Calculated properties

According to a mean-field microkinetic model on optB88-vdW//rev-vdW-DF2 (worse than guessing on published processes), thermal ALD of RuSi on Ru/Si-terminated CsCl-type RuSi(110) from Ru(acac)3, then Si2H6 (doses: 10 Pa for 2 s then 100 Pa for 10 s, with 5 s purges, acac: acetylacetonate) (remark: this model missed its lab check; the model has no sink for the precursor's carbon, so any that stays limits growth; saturation is unsure, as dense layers rebuild the surface; no growth of RuSi, with solid SiO2 favoured; that may be false, as this functional puts deposition too far uphill) has a net GPC (Ru, 100 °C) of 0.00 atoms/nm², a net GPC (Si, 100 °C) of 0.00 atoms/nm², a net GPC (Ru, 200 °C) of 0.00 atoms/nm², a net GPC (Si, 200 °C) of 0.00 atoms/nm², a net GPC (Ru, 300 °C) of 0.00 atoms/nm² and a net GPC (Si, 300 °C) of 0.00 atoms/nm². According to a mean-field microkinetic model on RPBE//rev-vdW-DF2 (worse than guessing on published processes), thermal ALD of ruthenium on Ru(0001) with [RuCl₂(CO)₃]2 as the precursor and Al(CH₃)₃ as the co-reactant (doses: 10 Pa for 2 s then 100 Pa for 10 s, with 5 s purges) (remark: this model missed its lab check; the model has no sink for the precursor's carbon, so any that stays limits growth; no growth of Ru, with solid C favoured; that may be false, as this functional puts deposition too far uphill) has a net GPC (Ru, 100 °C) of 0.00 atoms/nm², a net GPC (Ru, 200 °C) of 0.00 atoms/nm², a net GPC (Ru, 300 °C) of 0.00 atoms/nm² and a net GPC (Ru, 400 °C) of 0.00 atoms/nm².